DFT results

At the LAK on r2SCAN geometries level, an In atom (bonded to 5 O; to 6 O without the defect; 2.56 Å from the defect) at an O vacancy (charge 0; the missing O was bonded to 3 In and 1 Ga; nearest metals In at 1.5 Å, Ga at 1.8 Å, In at 2.6 Å, In at 2.7 Å and Ga at 3.2 Å) in amorphous InGaZnO4 with a low mass density of 5.53 g cm⁻³ (remark: such values missed their lab check, which had only other elements; a learned potential made the glass; includes a lasting rearrangement of the glass) shows a ¹¹⁵In quadrupolar coupling constant C_Q of 184 MHz.
According to HSE06 on r2SCAN geometries, an In atom (bonded to 5 O at 2.07 to 2.25 Å) in amorphous multicomponent oxide with In, Ga and Zn cations in a mole ratio of 4:2:3 (quenched structure 4, no defects) (remark: such values missed their lab check, which had only other elements; a learned potential made the glass; the sign means little, as η is near 1) has a ¹¹⁵In quadrupolar coupling constant C_Q of 109 MHz.
According to HSE06 on r2SCAN geometries, an In atom (bonded to 6 O; 2.35 Å from the defect) at an O vacancy (charge +2; the missing O was bonded to 4 In; nearest metals In at 2.0 Å, In at 2.4 Å, In at 2.5 Å, In at 2.7 Å and In at 3.2 Å) in amorphous In2O3 (remark: such values missed their lab check, which had only other elements; a learned potential made the glass; includes a lasting rearrangement of the glass) has a ¹¹⁵In quadrupolar coupling constant C_Q of 306 MHz.
At the r2SCAN level, an In atom (bonded to 6 O at 2.07 to 2.26 Å) in amorphous multicomponent oxide with In, Ga and Zn cations in a mole ratio of 5:1:3 (quenched structure 2, no defects) (remark: such values missed their lab check, which had only other elements; a learned potential made the glass) shows a ¹¹⁵In quadrupolar coupling constant C_Q of -211 MHz and an EFG asymmetry parameter η of 0.43.